{"compound": "Ni3Cu", "space_group": "No. 65", "method": "r2SCAN meta-GGA", "net spin moment [μB per atom]": 0.45}
{"compound": "Ce4U2O11", "space_group": "No. 5", "method": "r2SCAN+U", "net spin moment [μB per atom]": 0.35}
{"compound": "Sr4CuRu3O12", "space_group": "No. 139", "method": "r2SCAN+U", "net spin moment [μB per atom]": 0.00}
{"compound": "Fe6Ni5Ir", "space_group": "No. 65", "method": "r2SCAN meta-GGA", "net spin moment [μB per atom]": 1.78}
{"compound": "LiEu4Ti3O12", "space_group": "P-1", "method": "r2SCAN meta-GGA", "net spin moment [μB per atom]": 1.25}
{"compound": "EuPt2Si2", "space_group": "No. 139", "method": "r2SCAN meta-GGA", "net spin moment [μB per atom]": 0.00}
{"compound": "K6IrF12", "space_group": "No. 148", "method": "r2SCAN meta-GGA", "net spin moment [μB per atom]": 0.16}
{"compound": "CuS2O6F2", "space_group": "No. 2", "method": "r2SCAN+U+rVV10", "net spin moment [μB per atom]": 0.09}
{"compound": "NiZr3S6", "space_group": "No. 163", "method": "r2SCAN meta-GGA", "net spin moment [μB per atom]": 0.00}
{"compound": "Hf3CoIr2", "space_group": "No. 65", "method": "r2SCAN meta-GGA", "net spin moment [μB per atom]": 0.00}
{"compound": "Mo4Co3", "space_group": "No. 191", "method": "r2SCAN meta-GGA", "net spin moment [μB per atom]": 0.69}
{"compound": "BiCu3O4", "space_group": "No. 223", "method": "r2SCAN+U", "net spin moment [μB per atom]": 0.25}